Crystal	Space group	Case	Method	Result
rubidium-intercalated graphite (RbC8)	-	r2SCAN-optimized geometry with lattice parameters a < b < c	r²SCAN+SOC	Sharvin conductance per unit area through the (111) plane 0.406 ×10¹⁵ S/m²
OsO2 (osmium dioxide)	P42/mnm	crystal structure from r2SCAN	HSE06	Sharvin conductance per unit area through the (001) plane 0.303 ×10¹⁵ S/m²; Sharvin conductance per unit area through the (100) plane 0.392 ×10¹⁵ S/m²; Sharvin conductance per unit area through the (110) plane 0.386 ×10¹⁵ S/m²; Sharvin conductance per unit area through the (101) plane 0.356 ×10¹⁵ S/m²; Sharvin conductance per unit area through the (111) plane 0.360 ×10¹⁵ S/m²